Q: What does PBEsol on r2SCAN geometries give for Ru substituting for Mo at the unstable stacking fault for 1/2[111̄] slip on (112) in cubic Mo (Im3̄m) (remark: not checked against measurements)?
A: The segregation energy at the site closest to the fault plane (negative = bound) is -0.673 eV.

Task: estimate the dielectric-dependent r2SCAN hybrid on r2SCAN geometries result for Au dopant on the Si lattice site at the Shockley partial with 90° between its line and Burgers vector in cubic Si (Fd3̄m) (Burgers vector 1/6⟨112⟩, line along ⟨110⟩, glide plane (111), core structure: glide set, with the double-period reconstruction, one defect per 15.4 Å of line) (remark: the same calculation in r2SCAN missed its lab check; may be wrong, to judge by measurements).
Answer: defect–dislocation interaction energy at E_F = E_g/2 above the VBM, attraction counted as positive, charge -1 at the core and 0 in bulk 1.39 eV